Task: estimate the RPBE on rescaled r2SCAN geometries result for N trapped at a vacancy of Si in WSi2 (space group I4/mmm) (N next to 1 Si and 4 W, including the vacancy's formation, N taken from N2 gas, removed Si referred to the pure element) (remark: not checked against measurements; vacancy energies converge slowly with the cell's size in this crystal).
Answer: solution energy without ZPE correction 3.54 eV and solution energy including r2SCAN zero-point energy 3.56 eV

Task: estimate the PBEsol on r2SCAN geometries result for a hafnium-for-aluminum substitution (Hf(Al)) in tetragonal NbAl3 (space group I4/mmm, no. 139) (energetically preferred site among the inequivalent ones) (remark: not checked against measurements).
Answer: heat of solution of hafnium (references: bulk Hf and bulk Al) 0.85 eV

Task: estimate the RPBE on r2SCAN geometries result for Zr on Al's site in Ti2AlC (space group P63/mmc) (remark: not checked against measurements).
Answer: heat of solution of zirconium (references: bulk Zr and bulk Al) 1.29 eV

Q: What does DFT-r2SCAN give for magnesium on a lattice site (Mg(Os)) in hexagonal Os (space group P6_3/mmc, no. 194) (remark: not checked against measurements)?
A: The E_sol(Mg) vs. bulk Mg is 1.09 eV.

Q: What does PBEsol on r2SCAN geometries give for an yttrium-for-aluminum substitution (Y(Al)) in trigonal Ni2Al3 (space group P-3m1, no. 164) (energetically preferred site among the inequivalent ones) (remark: not checked against measurements)?
A: The heat of solution of yttrium (references: bulk Y and bulk Al) is 1.65 eV.

Q: What does PBEsol on r2SCAN geometries give for a gallium-for-silicon substitution (Ga(Si)) in cubic Mo3Si (space group Pm-3n, no. 223) (chemical potentials bounded by the elemental phases or spontaneous vacancy formation, competing compounds not considered) (remark: not checked against measurements)?
A: The solution energy of Ga under Mo-rich conditions, relative to bulk Ga is -0.83 eV and the solution energy of Ga under Si-rich conditions, relative to bulk Ga is 0.65 eV.

Task: estimate the PBEsol on r2SCAN geometries result for interstitial beryllium (Be(i)) in orthorhombic TiSi (space group Pnma, no. 62) (remark: not checked against measurements).
Answer: E_sol(Be) vs. bulk Be 1.90 eV

Task: estimate the RPBE on r2SCAN geometries result for Ir on Al's site in TiAlN2 (space group I41/amd) (an ordered alloy) (remark: not checked against measurements).
Answer: heat of solution of iridium (references: bulk Ir and bulk Al) 4.72 eV

Task: estimate the DFT-r2SCAN result for a cadmium-for-ruthenium substitution (Cd(Ru)) in cubic RuTi (space group Pm-3m, no. 221) (remark: not checked against measurements).
Answer: heat of solution of cadmium (references: bulk Cd and bulk Ru) 2.72 eV

Task: estimate the RPBE on r2SCAN geometries result for Os on Al's site in Al3Sc (space group Pm-3m) (remark: not checked against measurements).
Answer: heat of solution of osmium (references: bulk Os and bulk Al) -0.14 eV

Q: What does PBEsol on rescaled r2SCAN geometries give for C trapped at a vacancy of Ta in TaSi2 (space group P6222) (C next to 4 Si, including the vacancy's formation, C taken from diamond, removed Ta referred to the pure element) (remark: not checked against measurements)?
A: The solution energy without ZPE correction is 5.72 eV.

Q: What does PBEsol on r2SCAN geometries give for Zn_i in amorphous Zn2SiO4 (q = +2, EF = Eg/2 above the VBM, average of the lowest-energy sites of all cells) (remark: not checked against measurements; a learned potential made the glass)?
A: The solution energy with bulk zinc as the reference state is -1.09 eV and the solution energy relative to a free Zn atom is -2.68 eV.

Q: What does DFT-r2SCAN give for a cobalt-for-carbon substitution (Co(C)) in cubic ZrC (space group Fm-3m, no. 225) (chemical potentials bounded by the elemental phases or spontaneous vacancy formation, competing compounds not considered) (remark: not checked against measurements)?
A: The solution energy of Co under Zr-rich conditions, relative to bulk Co is 3.40 eV and the solution energy of Co under C-rich conditions, relative to bulk Co is 4.54 eV.

Q: What does PBE0-D3(BJ) on r2SCAN+rVV10 geometries give for one Ne atom in a-La2Si2O7 (lowest-energy interstitial site of one cell, centre 2.39 Å from the nearest pristine host atom, shortest contact with the host Ne···O 2.57 Å) (remark: not checked against measurements; a learned potential made the glass)?
A: The dissolution energy (referenced to the free gas, negative if favorable) is 0.24 eV.

Q: What does optB86b-vdW on r2SCAN geometries give for an iron-for-silicon substitution (Fe(Si)) in cubic RuSi (space group Pm-3m, no. 221) (remark: not checked against measurements)?
A: The heat of solution of iron (references: bulk Fe and bulk Si) is 1.02 eV.

Task: estimate the r2SCAN+rVV10 on r2SCAN geometries result for an extra Ba atom in porous organosilicate glass (SiCOH) with two methyl groups to three Si (charge +2, Fermi level at mid-gap, mean over cells' lowest sites) (remark: not checked against measurements; the glass is a bond-switching model).
Answer: solution energy with bulk barium as the reference state -1.63 eV and solution energy relative to a free Ba atom -3.82 eV

Q: What does RPBE on r2SCAN geometries give for a sodium-for-tantalum substitution (Na(Ta)) in hexagonal TaN (space group P-62m, no. 189) (energetically preferred site among the inequivalent ones) (remark: not checked against measurements; may not be converged with the cell's size)?
A: The heat of solution of sodium (references: bulk Na and bulk Ta) is 1.89 eV.

Q: What does HSE06 on r2SCAN geometries give for Sb_i in amorphous La2O3 (q = +2, EF = Eg/2 above the VBM, average of the lowest-energy sites of all cells) (remark: not checked against measurements; a learned potential made the glass; the glass settled further in some cells; this method may prefer other sites)?
A: The solution energy relative to a free Sb atom is -2.50 eV.

Task: estimate the DFT-r2SCAN result for Pt on Sc's site in ScAl (space group Pm-3m) (rich limits set by the pure elements or spontaneous vacancies, ignoring other compounds) (remark: not checked against measurements; may not be converged with the cell's size).
Answer: solution energy of Pt under Sc-rich conditions, relative to bulk Pt -0.76 eV and solution energy of Pt under Al-rich conditions, relative to bulk Pt -1.75 eV

Q: What does RPBE on r2SCAN geometries give for interstitial beryllium (Be(i)) in hexagonal MoP (space group P-6m2, no. 187) (remark: not checked against measurements)?
A: The E_sol(Be) vs. bulk Be is 1.23 eV.

Q: What does PBEsol on r2SCAN geometries give for a cadmium-for-nitrogen substitution (Cd(N)) in tetragonal Ti2N (space group P4_2/mnm, no. 136) (remark: not checked against measurements)?
A: The dissolution energy of Cd with bulk Cd and N2 as reference states is 9.73 eV.

Q: What does PBEsol on r2SCAN geometries give for Ru_i in amorphous WO3 (charge state q = 0, lowest-energy site per supercell, averaged over supercells) (remark: not checked against measurements; a learned potential made the glass; charge or spin leaves the guest in some cells; the glass settled further in some cells)?
A: The solution energy with bulk ruthenium as the reference state is 1.95 eV and the solution energy relative to a free Ru atom is -5.81 eV.

Q: What does PBEsol on r2SCAN geometries give for Ca on Ir's site in IrSi (space group Pnma) (remark: not checked against measurements)?
A: The heat of solution of calcium (references: bulk Ca and bulk Ir) is 1.91 eV.

Task: estimate the optB86b-vdW on r2SCAN geometries result for an aluminum-for-nickel substitution (Al(Ni)) in orthorhombic Ni2Si (space group Pnma, no. 62) (energetically preferred site among the inequivalent ones) (remark: not checked against measurements).
Answer: heat of solution of aluminum (references: bulk Al and bulk Ni) 0.85 eV

Q: What does DFT-r2SCAN give for one excess Ir atom in amorphous carbon hydrogenated to 36 at.% H (q = +1, EF = Eg/2 above the VBM, average of the lowest-energy sites of all cells) (remark: not checked against measurements; the glass is a bond-switching model; charge or spin leaves the guest in some cells)?
A: The solution energy with bulk iridium as the reference state is 3.20 eV and the solution energy relative to a free Ir atom is -3.90 eV.

Task: estimate the DFT-r2SCAN result for an iron-for-tantalum substitution (Fe(Ta)) in hexagonal TaB2 (space group P6/mmm, no. 191) (remark: not checked against measurements; the ideal crystal is unstable in this method).
Answer: heat of solution of iron (references: bulk Fe and bulk Ta) 1.53 eV

Task: estimate the PBEsol on r2SCAN geometries result for an extra Rh atom in silicon-rich hydrogenated amorphous silicon nitride (SiN:H) with 13% H (charge +1, Fermi level at mid-gap, mean over cells' lowest sites) (remark: not checked against measurements; the glass is a bond-switching model; the glass settled further in some cells).
Answer: solution energy with bulk rhodium as the reference state 0.89 eV and solution energy relative to a free Rh atom -5.79 eV

Q: What does optB86b-vdW on r2SCAN geometries give for interstitial silicon (Si(i)) in hexagonal VN (space group P-6m2, no. 187) (remark: not checked against measurements)?
A: The E_sol(Si) vs. bulk Si is 8.01 eV.

Q: What does PBEsol on r2SCAN geometries give for a zinc-for-palladium substitution (Zn(Pd)) in hexagonal Pd2Si (space group P-62m, no. 189) (lowest-energy inequivalent site, rich limits bounded by the elemental phases or spontaneous vacancy formation, competing compounds not considered) (remark: not checked against measurements)?
A: The solution energy of Zn under Pd-rich conditions, relative to bulk Zn is 0.80 eV and the solution energy of Zn under Si-rich conditions, relative to bulk Zn is -0.35 eV.

Task: estimate the DFT-r2SCAN result for an iridium-for-nitrogen substitution (Ir(N)) in hexagonal NbN (space group P-6m2, no. 187) (remark: not checked against measurements).
Answer: dissolution energy of Ir with bulk Ir and N2 as reference states 9.58 eV

Task: estimate the HSE06 on r2SCAN geometries result for an extra Ru atom in amorphous SiBCN with 8% H (charge -1, Fermi level at mid-gap, mean over cells' lowest sites) (remark: not checked against measurements; the glass is a bond-switching model; charge or spin leaves the guest in some cells; the guest binds to a flaw of the glass in some cells; the glass settled further in some cells).
Answer: solution energy relative to a free Ru atom -3.36 eV

Task: estimate the DFT-r2SCAN result for Pd on W's site in W2C (space group P-31m) (remark: not checked against measurements).
Answer: heat of solution of palladium (references: bulk Pd and bulk W) 1.08 eV